Simulation summary

Formula; Space group; Case; Functional; Remark; Result
ordered Mg0.75Cd0.25Te; P-43m; substitutional As impurity at the Te site, ordered phase of the alloy; r2SCAN+rVV10 with HSE06 band edges + a polaron self-interaction correction; this method missed its lab check on levels; "zero-phonon line energy E_ZPL for capture of an electron by the defect with charge 0 1.89 eV; reorganisation energy λ for electron capture by a centre of charge 0 0.45 eV; mean phonon energy of the q → q − 1 electron-capture transition with q = 0 27 meV; Huang–Rhys factor (lower bound) for electron capture in the 0 charge state 16.2; classical electron capture barrier ΔEb (initial charge 0) 1.17 eV; luminescence band width at 300 K for capture of an electron by the defect with charge 0 0.37 eV"
Hf(NMe2)4 adsorbed on fluorinated monoclinic ZrO2(001), with 7.5 bridging F per nm²; -; associative (non-dissociative) adsorption at 0.93 nm⁻²; RPBE-D3//r2SCAN+rVV10; not checked against measurements; adsorption energy E_ads (negative = exothermic) -2.52 eV
Hf(NEtMe)4 adsorbed on Si(100)-(2×1), with one F on each dimer atom; -; associative (non-dissociative) adsorption at 0.42 nm⁻²; RPBE-D3//r2SCAN+rVV10; "not checked against measurements; partly dissociated, with a bond stretched by over 18%; at best metastable, as a reacted form is lower in r2SCAN+rVV10"; adsorption energy E_ads (negative = exothermic) -0.68 eV
C; Fd-3m; interstitial C at the Frank partial of interstitial type, Burgers vector 1/3⟨111⟩, line along ⟨110⟩, fault plane (111), core structure: 5/7 ring, with every atom fourfold, one defect per 10.1 Å of line; dielectric-dependent r2SCAN hybrid on r2SCAN geometries; the same calculation in r2SCAN missed its lab check in Si; Eb to the dislocation (q = 0, Eb > 0 attractive) 8.12 eV